Simulation summary

| formula | system | functional | remark | lg of the uptake rate on TiN(100) relative to that on SiO2, at 250 °C | lg of the uptake rate on TiN(100) relative to that on SiO2, at 400 °C | lg of the uptake rate on TiN(100) relative to that on SiO2, at 550 °C |
|---|---|---|---|---|---|---|
| uncovered TiN(100) compared with amorphous SiO2 having an OH density of 4.1 nm⁻² | initial uptake of MoCl5 after the inhibitor thiophene (100 Pa; a full layer wherever it stays), precursor at 10 Pa | transition-state theory on rev-vdW-DF2//r2SCAN+rVV10 (no better than guessing on published processes) | this method missed its lab check on sticking probabilities; first steps on ideal surfaces, not a film's selectivity; one patch of a glass that a learned potential made; the slab has a lower form; this approach missed its lab check on selectivity; uptake on SiO2 may be too low; uptake on TiN(100) is rough | 2.0 | 2.5 | 2.8 |